Simulation summary

DFT (r2SCAN) predicts that the (0001) surface of YZnGe (P63/mmc) has a surface formation energy of 1.52 J/m2. r2SCAN+U predicts that the (311) CaMo2O4 surface (Fd-3m) (remark: may be polar) has a surface formation energy of 1.52 J/m2. DFT (r2SCAN) gives the (101) MnFe2Co3 surface (P4/mmm) a surface formation energy of 2.78 J/m2. DFT (r2SCAN) gives the (010) Pd2PtCu surface (Cmmm) a surface formation energy of 1.91 J/m2. DFT (r2SCAN) predicts that the (110) surface of NaAsF6 (Fm-3m) has a surface formation energy of 0.21 J/m2. r2SCAN+rVV10 predicts that the (100) Ag2I3Cl surface (P-1) has a surface formation energy of 0.25 J/m2. r2SCAN+rVV10 predicts that the (10-1) surface of HgGeS (P21/m) has a surface formation energy of 0.27 J/m2. DFT (r2SCAN) predicts that the (11-1) Cd2Si2SbP3 surface (C2) has a surface formation energy of 0.66 J/m2. DFT (r2SCAN) predicts that the (110) cubic spinel Cd2GeO4 surface has a surface formation energy of 0.81 J/m2. r2SCAN+rVV10 gives the (100) surface of MgZn3S4 (P-43m) a surface formation energy of 0.89 J/m2. DFT (r2SCAN) gives the (112) surface of LaCo9Si4 (I4/mcm) a surface formation energy of 2.20 J/m2. DFT (r2SCAN) predicts that the (001) Ca2CrNbO6 surface (P21/c) has a surface formation energy of 1.42 J/m2.